Simulation summary

Q: What does r²SCAN+rVV10 give for barium magnesium bismuth antimonide (BaMgBiSb) (I4/mmm, no. 139)?
A: The N_5d(E_F) of Ba in states/(eV·Ba atom) is 0.27, the N_6s(E_F) of Bi in states/(eV·Bi atom) is 0.005, the N_6p(E_F) of Bi in states/(eV·Bi atom) is 0.34, the N_5s(E_F) of Sb in states/(eV·Sb atom) is 0.00 and the N_5p(E_F) of Sb in states/(eV·Sb atom) is 0.009.

Task: estimate the r²SCAN result for intermetallic Sc5Mg4 (P6_3/mcm, no. 193).
Answer: V/N 23.9 Å3/atom

Task: estimate the r²SCAN result for barium gadolinium technetium oxide (Ba4GdTc3O12) (C2/m, no. 12).
Answer: V_zz at the Gd nucleus -2.98 ×10²¹ V/m², Gd-site field-gradient asymmetry parameter 0.60, size of the Gd NMR quadrupolar coupling C_Q 91.6 MHz and highest-frequency Gd NQR line 48.5 MHz

Task: estimate the r²SCAN result for MgPdPtZn (F-43m).
Answer: 4d orbital population per Pd atom (occupied states) 9.6, Pd 4d-band center vs. E_F (occupied states) -3.29 eV, 5d orbital population per Pt atom (occupied states) 9.4, Pt 5d-band center vs. E_F (occupied states) -3.44 eV, 3d orbital population per Zn atom (occupied states) 10 and Zn 3d-band center vs. E_F (occupied states) -7.40 eV

Q: What does r²SCAN give for scandium cobalt nickel carbide (ScCoNi2C) (P4/mmm, no. 123)?
A: The imaginary part of the interband dielectric function at 0.5 eV is 30, the imaginary part of the interband dielectric function at 0.75 eV is 23, the imaginary part of the interband dielectric function at 1 eV is 22, the imaginary part of the interband dielectric function at 1.25 eV is 21, the imaginary part of the interband dielectric function at 1.5 eV is 18 and the imaginary part of the interband dielectric function at 2 eV is 15.

Q: What does r²SCAN+rVV10 give for La8Sb3PTe4 (R-3m, no. 166)?
A: The unscreened Drude plasma energy is 3.21 eV, the minimum Drude plasma frequency over polarization directions is 3.07 eV, the lowest bulk plasmon energy is 1.27 eV, the transparency window width above the plasmon energy is 0.00 eV, the solar absorptance of an opaque sample is 63 % and the luminous transmittance T_lum for a 10 nm thin film is 53 %.

Task: estimate the r²SCAN result for ZnScCrS4 (Imma).
Answer: electron effective mass m* 0.51 m₀

Q: What does r²SCAN+rVV10 give for lanthanum silver antimonide (La4Ag3Sb8) (I-42m, no. 121)?
A: The heat of formation is -0.85 eV/atom.